r²SCAN predicts that ordered Ge$_{0.75}$Si$_{0.25}$ (P3m1) (+1% biaxial strain in the (0001) plane) has an energy relative to the unstrained cell of 2.468 meV/atom and a mean in-plane stress, positive in tension of 1.927 GPa. r²SCAN predicts that ZnO (P42/mnm) (+1.6% uniaxial strain along [001]) has an energy relative to the unstrained cell of 1.169 meV/atom and a uniaxial stress, positive in tension of 1.804 GPa. MACE-MPA-0 (machine-learned potential) predicts that CsKIn2Pb2 (P4mm) (+2.25% shear strain between [100] and [001]) has an energy relative to the unstrained cell of 0.388 meV/atom and a shear stress of 0.140 GPa. BEEF-vdW predicts that MgBiO$_3$ (R$\bar{3}$) (+2% biaxial strain in the (10-10) plane, other dimensions held) has an energy relative to the unstrained cell of 7.879 meV/atom and a mean in-plane stress, positive in tension of 4.591 GPa. r²SCAN predicts that CdMg3S2Te2 (Pm) (+1.5% biaxial strain in the (001) plane) has an energy relative to the unstrained cell of 3.234 meV/atom and a mean in-plane stress, positive in tension of 1.190 GPa. PET-OMat-S (machine-learned potential) predicts that CdO (Fm$\bar{3}$m) (+2.4% biaxial strain in the (001) plane) has an energy relative to the unstrained cell of 7.059 meV/atom and a mean in-plane stress, positive in tension of 3.313 GPa. PET-OMat-S (machine-learned potential) gives Sr$_2$CaO$_3$ (P$\bar{3}$m1) (+0.5% biaxial strain in the (0001) plane) an energy relative to the unstrained cell of 0.470 meV/atom and a mean in-plane stress, positive in tension of 0.914 GPa. MACE-MPA-0 (machine-learned potential) predicts that LaY$_2$LuO$_6$ (P3m1) (-0.5% biaxial strain in the (0001) plane) has an energy relative to the unstrained cell of 0.540 meV/atom and a mean in-plane stress, positive in tension of -1.231 GPa.